DFT results

Formula, Space group, System, Theory, Remark, Surface formation energy [J/m^2]
LiVCl6, R-3, (11-23) surface, r2SCAN+rVV10, perhaps lowered by a distortion, 0.2
Ca2ReC2, Pnma, (101) surface, DFT-r2SCAN, -, 1.2
bismuth telluroiodide, R3̄m, (0001) facet, r2SCAN+rVV10, -, 0.1
Re₂B, P6₃/mmc, (202̄1) facet, DFT-r2SCAN, -, 3.4
Na₂Li₂Zn₁₅, R3̄m, (112̄0) facet, DFT-r2SCAN, -, 0.9
Se2S, C2, (201) surface, r2SCAN+rVV10, -, 0.2
MgCd₂PI₃, Pm, (010) facet, r2SCAN+rVV10, -, 0.4
Y₄SiS₃, I4/mmm, (001) facet, DFT-r2SCAN, -, 0.8
Y₂InSi₂, P4/mbm, (211) facet, DFT-r2SCAN, -, 1.0
Ga₃OCl₅, P1̄, (101̄) facet, r2SCAN+rVV10, -, 0.1
Al₄GeAs₂Se, I4̄, (102) facet, DFT-r2SCAN, -, 0.8
CsTlBa₂V₂O₈, P2₁, (201̄) facet, DFT-r2SCAN, -, 0.5
ordered CuGa₀.₆Al₀.₄Se₁.₈S₀.₂, C2, (112̄) facet, DFT-r2SCAN, -, 0.5
TlCu₃In₆SiTe₁₃, P1, (010) facet, r2SCAN+rVV10, -, 0.4
Rb₄K₄Pt, I4/m, (310) facet, DFT-r2SCAN, perhaps lowered by a distortion, 0.1
scandium pyrogermanate, P4₃2₁2, (102) facet, r2SCAN+rVV10, -, 1.4
MgNi₃O₇, P6₃, "(112̄0) facet, without spin polarization", DFT-r2SCAN, -, 2.2
YSiAsO₆, P312, (21̄1̄2) facet, DFT-r2SCAN, -, 1.3
Li₂AuAlAs₂, Pna2₁, (001) facet, DFT-r2SCAN, -, 0.6
Sc₂SiBSe, P6₃/mmc, (112̄2) facet, DFT-r2SCAN, -, 1.3
U₈TiMo₂Ru, Pmmm, (001) facet, DFT (LDA), -, 2.5
W2N, P63/mmc, (0001) surface, DFT-r2SCAN, -, 2.5
SnO, P213, (100) surface, r2SCAN+rVV10, -, 0.6
Mg₂AsI₆Br, C2/m, (131) facet, DFT-r2SCAN, -, 0.1
ordered Ga₀.₇₅Al₀.₂₅N, P6₃mc, (213̄0) facet, DFT-r2SCAN, -, 2.1
Ag₂PdPtS₄, Pbam, (120) facet, DFT-r2SCAN, may be polar, 0.6
Bi₂O(SeO₄)₂, C2/m, (001) facet, DFT-r2SCAN, -, 0.3
AlTiN₂, R3̄m, (101̄4) facet, DFT-r2SCAN, -, 1.5
zinc-blende BeS, F-43m, (110) surface, DFT-r2SCAN, -, 0.7
Pb₃Bi₃InTe₈, R3̄m, (022̄1) facet, r2SCAN+rVV10, -, 0.3
SrNb2O6, P21/c, (012) surface, DFT-r2SCAN, -, 0.8
InPb2Bi, P4/mmm, (100) surface, r2SCAN+rVV10, -, 0.5